DFT results

In experiments on GaSb (F-43m), the refractive index is 3.74 (zincblende). According to an independent-particle absorption spectrum (r2SCAN+rVV10, shifted to G0W0's gap), zinc-blende GaSb (F-43m) has an optical birefringence at 1064 nm of 0.000, a refractive index n (λ = 1064 nm) of 3.97 and a calculated energy of the absorption threshold above the fundamental gap of 0.06 eV. According to r2SCAN+rVV10, LiCl3 (Pnma, orthorhombic) has a volume of 26 Å3/atom.